We ran r2SCAN on La3Sn5 (Cmcm) and found that its density is 7.14 g/cm³, its energy above competing phases is 7 meV/atom, its cohesive energy is 4.31 eV/atom and its states at Fermi level is 0.70 per eV per atom.
We ran r2SCAN on Na3TaTe4 (P-43m) and found that its density is 2.92 g/cm³, its energy above competing phases is 41 meV/atom and its cohesive energy is 3.29 eV/atom.
We ran r²SCAN+rVV10 on CaCdSn (Pnma) and found that its density is 5.73 g/cm³, its energy above competing phases is 27 meV/atom, its cohesive energy is 2.92 eV/atom and its states at Fermi level is 0.17 per eV per atom.
We ran r²SCAN+U on CrF2 (Immm) and found that its density is 3.92 g/cm³ and its energy above competing phases is 79 meV/atom. Experiment gives CrF2 (monoclinic, P21/c) a density of 3.79 g/cm³.
We ran r2SCAN on Li2GaAlO4 (C2/m) and found that its density is 4.31 g/cm³, its energy above competing phases is 29 meV/atom and its cohesive energy is 5.18 eV/atom.
We ran r2SCAN on Cd(OH)2 (Pmn2_1) and found that its density is 4.95 g/cm³, its energy above competing phases is 23 meV/atom and its cohesive energy is 3.42 eV/atom. Measurements on Cd(OH)2 (C6, P-3m1) find a density of 4.81 g/cm³.
When TaO2F (Pmma) is calculated with r2SCAN, the density is 6.43 g/cm³ and the cohesive energy is 6.85 eV/atom.
We ran PBE on Li2AgSb (F-43m) and found that its density is 5.49 g/cm³, its energy above competing phases is -25 meV/atom and its cohesive energy is 2.57 eV/atom.
We ran r2SCAN on Sr2La3Sb3As (P6_3/mcm) and found that its density is 5.83 g/cm³, its energy above competing phases is 57 meV/atom, its cohesive energy is 4.28 eV/atom and its states at Fermi level is 0.69 per eV per atom.
We ran HSE06 on Ba3Er4O9 (R32) and found that its density is 7.69 g/cm³ and its energy above competing phases is 9 meV/atom.
We ran PBE on Y3Sn (P6_3/mmc) and found that its density is 5.61 g/cm³, its energy above competing phases is 108 meV/atom, its cohesive energy is 4.34 eV/atom and its states at Fermi level is 1.39 per eV per atom.
When KInSn2S6 (C2/m) is calculated with r2SCAN, the density is 3.42 g/cm³, the energy above competing phases is -10 meV/atom and the cohesive energy is 3.54 eV/atom. As measured, KInSn2S6 (trigonal) has a density of 3.498 g/cm³ (calculated from X-ray cell).